| Compound | Symmetry | Method | Result |
|---|---|---|---|
| GaYSrS$_4$ | P2$_1$/m | DFT (r2SCAN) | m$_e$* (DOS) 0.56 m₀; conduction band effective density of states N$_c$ at room temperature 1.1e+19 cm^-3; energy separation to the next conduction band 1.07 eV; m$_h$* 0.87 m₀; m*$_{DOS}$,h 1.5 m₀; effective density of states at the valence band edge at room temperature 4.8e+19 cm^-3 |
| AgBiSF2 | Cmcm | DFT (r2SCAN) | 4d orbital population per Ag atom (occupied states) 9.8; mean energy of the filled silver 4d states measured from the valence band edge -2.73 eV; 6s orbital population per Bi atom (occupied states) 1.9; mean energy of the filled bismuth 6s states measured from the valence band edge -8.95 eV; 6p orbital population per Bi atom (occupied states) 1.3; mean energy of the filled bismuth 6p states measured from the valence band edge -3.92 eV |
| SnGa$_2$Au$_2$La | P$\bar{3}$m1 | DFT (r2SCAN) | imaginary part of the interband dielectric function at 0.5 eV 88; imaginary part of the interband dielectric function at 0.75 eV 62; imaginary part of the interband dielectric function at 1 eV 48; imaginary part of the interband dielectric function at 1.25 eV 42; imaginary part of the interband dielectric function at 1.5 eV 32; imaginary part of the interband dielectric function at 2 eV 23 |
| ScAgLi$_2$Br$_6$ | R3 | r2SCAN+rVV10 | cell volume per atom 24.8 Å³/atom |